{"formula": "tetragonal In4AgNi", "sg": "P4/mmm", "xc": "DFT (r2SCAN)", "volume [Å³/atom]": 21.6}
{"formula": "monoclinic GaBiO3", "sg": "Cm", "xc": "DFT (r2SCAN)", "lattice constant a [Å]": 5.256, "lattice constant b [Å]": 5.232, "lattice constant c [Å]": 4.744, "density [g/cm³]": 8.328, "mean distance to the nearest neighbour [Å]": 1.952, "β of the conventional cell [°]": 92.82}
{"formula": "Nb4As3P", "sg": "C2", "xc": "DFT (r2SCAN)", "shear modulus (Hill average) [GPa]": 101.5, "Young's modulus (Hill average) [GPa]": 255.7, "highest zone-centre vibration of the computed cell [cm⁻¹]": 350.9, "energy of mixing from NbAs and NbP in the I41md structure [meV/atom]": 10.63, "Poisson's ratio (Hill average)": 0.260, "longitudinal speed of sound in a polycrystal [km/s]": 6.419}
{"formula": "corundum-type In2S3", "xc": "hybrid DFT (HSE06)", "computed smallest direct gap [eV]": 1.687, "lab value": "In2S3 (β, I41/amd): smallest direct gap 2.03 eV (300 K, optical)"}
{"formula": "orthorhombic MnTiTa", "sg": "Imma", "xc": "DFT (r2SCAN)", "remark": "without LO-TO splitting", "highest zone-center phonon frequency [cm-1]": 418}
{"formula": "monoclinic MnCd2I5Cl", "sg": "Cm", "case": "-1.5% uniaxial strain parallel to [100]", "xc": "r2SCAN+rVV10", "net magnetic moment [μB/atom]": 0.56}
{"formula": "monoclinic NSe", "sg": "C2/c", "case": "pressure: 0.5 GPa", "xc": "HSE06+D3(BJ)", "computed smallest direct gap [eV]": 2.863}
{"formula": "Cd2HgS2Te", "sg": "Imm2", "xc": "TPSS", "computed band gap [eV]": 0.20}